- bare C54-TiSi2(001), C atom (in CH3O; bonded to 3 H and O) of reacted SiMe3(OMe) (split into C3H9Si (on Si and Ti) and CH3O (on Ti)), coverage 0.64 per nm²: r²SCAN ΔSCF on r²SCAN+rVV10 geometries (remark: its lab check passed, but had no case like this; the thin slab distorts; the surface is metastable, as it has a lower form; other products may be lower) core-level C 1s binding energy (from the Fermi level, calibrated to one measured line) 286.60 eV
- SiCl4* → SiCl3* + Cl* on the Si-terminated TaSi2(10-12) surface with 6.5 CH3/nm² preadsorbed, 1.53 nm² cell: harmonic transition-state theory on RPBE//rev-vdW-DF2 (remark: the surface itself rearranges; the barrier may be too low, as DFT didn't follow the whole path; may be too fast, as any rise to the separated fragments isn't counted) log10 of the reaction probability per collision from the gas (300 °C, if the layer doesn't block it) -15.9